{"formula": "Ta3C2", "sg": "R-3m", "xc": "GGA-PBEsol", "N(E) within ~0.4 eV of EF [states/eV per atom]": 0.333}
{"formula": "YPdSn", "sg": "P-62m", "case": "Zr substituting for Y, doped with 11.1% zirconium", "xc": "r2SCAN+SOC", "N(E) within ~0.4 eV of EF [states/eV per atom]": 0.357}
{"formula": "Ba2Sr2HfSnS8", "sg": "Pm", "xc": "HSE06", "cell volume per atom [Å³ per atom]": 29.1}
{"formula": "Mg4BeZnS4Se2", "sg": "Amm2", "xc": "r²SCAN", "conduction-band effective mass [m_0]": 0.39}
{"formula": "RuO2", "sg": "P42/mnm", "xc": "r2SCAN+rVV10+SOC", "N(E) within ~0.4 eV of EF [states/eV per atom]": 0.593}
{"formula": "Ta2WVS8", "sg": "P3m1", "xc": "rVV10", "a-axis lattice constant [Å]": 3.293, "unit-cell edge length c [Å]": 24.59}
{"formula": "RbZnP", "sg": "P-6m2", "case": "Te substituting for P, 1 in 12", "xc": "PET-OMat-S (machine-learned potential)", "ΔE_sub [eV]": -0.36}
{"formula": "VO2 (vanadium dioxide)", "sg": "I4/m", "case": "(100) face, film 10.0 angstroms in thickness", "xc": "LDA", "remark": "doubtful: it includes the strain energy of another functional's geometry", "surface energy per unit area [J/m^2]": 0.73}
{"formula": "BaZrO3", "sg": "I4/mcm", "case": "Cr substituting for Zr, 1 in 8", "xc": "HSE06", "calculated energy of the lowest unoccupied state relative to the highest occupied state [eV]": 2.456, "net spin magnetisation per cell [μ_B]": 2, "highest spin moment of any atom [μ_B]": 2.029}
{"formula": "LiAgAl2S4", "sg": "I-42m", "xc": "HSE06", "a-axis lattice constant [Å]": 5.256, "unit-cell edge length c [Å]": 11.82}
{"formula": "ScHf2NiCu2Al3", "sg": "Amm2", "case": "neutral missing Cu atom, periodic cell with 36 atoms", "xc": "r²SCAN", "N(E) within ~0.4 eV of EF [states/eV per atom]": 0.553}
{"formula": "Rh7Co2", "sg": "P-31m", "xc": "SevenNet-l3i5 (machine-learned potential)", "remark": "not the ground state", "heat of formation [eV/atom]": 0.06}
{"formula": "InGa2AlO6", "sg": "R-3", "case": "(11-20) surface, 7.8 Å film", "xc": "SevenNet-l3i5 (machine-learned potential)", "surface energy per unit area [J/m^2]": 1.05}
{"formula": "ScInCrWO8", "sg": "P3m1", "xc": "HSE06", "remark": "doubtful: two programs disagree under PBEsol", "mean interatomic distance between tungsten and its 4 nearest neighbouring atoms [Å]": 1.771}
{"formula": "RhPt4", "sg": "R-3m", "xc": "GGA-PBEsol", "N(E) within ~0.2 eV of EF [states/eV per atom]": 1.774, "G_VRH [GPa]": 84.60, "Young's modulus (Voigt–Reuss–Hill average) [GPa]": 231.3, "elastic modulus C11 [GPa]": 417.6, "elastic modulus C12 [GPa]": 235.1, "elastic modulus C13 [GPa]": 220.0}
{"formula": "Zr2TaNb2Fe", "sg": "C2/m", "xc": "HSE06", "N(E) within ~0.4 eV of EF [states/eV per atom]": 0.576}
{"formula": "orthorhombic SZO", "sg": "Pnma", "xc": "HISS", "calculated maximum bandgap in the neighbourhood of the Fermi energy [eV]": 6.197, "calculated energy of the lowest unoccupied state relative to the highest occupied state [eV]": 6.197}
{"formula": "BaTa4O6", "sg": "P4/mmm", "case": "Zr substituting for Ba, 1 of 4 replaced", "xc": "HSE06", "remark": "doubtful: it includes the strain energy of another functional's geometry", "ΔE_sub [eV]": 4.44}
{"formula": "Zr3PtNi2Zn3", "sg": "P-62m", "xc": "LDA", "remark": "doubtful: it includes the strain energy of another functional's geometry", "heat of formation [eV/atom]": -0.56}
{"formula": "Ti3CuAl2", "sg": "P2/m", "xc": "MACE-MPA-0 (machine-learned potential)", "softest optical mode frequency at q = 0 (negative if unstable) [cm⁻¹]": 104.3}
{"formula": "Ga2TeS", "sg": "P-3m1", "case": "nanosheet, 2-layer slab", "xc": "HSE06+D3", "calculated smallest valence-to-conduction band gap at the same k-point [eV]": 1.562, "reciprocal of the direction-averaged inverse hole effective mass [m_0]": 0.182}
{"formula": "Y2Pd2Ga", "sg": "P4/mbm", "xc": "PET-OMAD-S (machine-learned potential)", "remark": "without LO-TO splitting", "highest phonon wavenumber at q = 0 (without LO–TO splitting) [cm⁻¹]": 198}
{"formula": "Rb2CuAuBr6", "sg": "I4/mmm", "xc": "TPSS", "remark": "doubtful: it includes the strain energy of another functional's geometry", "heat of formation [eV/atom]": -0.93}
{"formula": "stannite Cu2CdSiTe4", "case": "Zn substituting for Cd, 1 of 4 replaced", "xc": "r²SCAN", "calculated maximum bandgap in the neighbourhood of the Fermi energy [eV]": 0.647, "calculated energy of the lowest unoccupied state relative to the highest occupied state [eV]": 0.647}
{"formula": "Hf3Zr2S8Te2", "case": "Ti substituting for Zr (next to 6 S) in a sheet, 1 of 4 replaced", "xc": "r²SCAN", "a-axis lattice constant [Å]": 3.698, "unit-cell edge length b [Å]": 16.11, "distance between the outermost atomic planes [Å]": 4.019, "mean distance between the dopant and its 6 nearest neighbours [Å]": 2.471, "per-atom area change ΔA/A0 [%]": -1.538}
{"formula": "La2Ni2O5", "sg": "C2/c", "xc": "r²SCAN", "net magnetic moment μ [μB/atom]": 0.22}
{"formula": "BiIn3Se6 (010)", "sg": "P21/m", "case": "film 8.3 angstroms in thickness", "xc": "r²SCAN", "average nearest-neighbor distance [Å]": 2.601, "slab thickness between the outermost nuclei [Å]": 8.392, "minimum nearest-neighbour distance [Å]": 2.515}
{"formula": "Ni4InAuZn2", "sg": "Cmmm", "xc": "r²SCAN", "remark": "doubtful: the cell and its end members may not have kept one structure", "enthalpy of mixing ΔH_mix from the I4/mmm end members Ni2AuZn and Ni2InZn [meV atom⁻¹]": -3.604}
{"formula": "Hg2Zn3S5", "sg": "Imm2", "xc": "Stillinger-Weber (force field)", "remark": "without LO-TO splitting", "highest phonon wavenumber at q = 0 (without LO–TO splitting) [cm⁻¹]": 456}
{"formula": "Na3NbS2Se2", "sg": "Fmm2", "case": "neutral Se on the Nb site, periodic cell with 32 atoms", "xc": "PBE0-1/3", "calculated energy of the lowest unoccupied state relative to the highest occupied state [eV]": 2.283, "net spin magnetisation per cell [μ_B]": 1, "highest spin moment of any atom [μ_B]": 0.307}
{"formula": "Pt2NiAl3", "sg": "P-4m2", "xc": "HSE12s", "N(E) within ~0.4 eV of EF [states/eV per atom]": 0.366}
{"formula": "niobium gallium carbide MAX phase", "case": "Mg substituting for Nb, 1 of 16 replaced", "xc": "r2SCAN+SOC", "ΔE_sub [eV]": 1.43}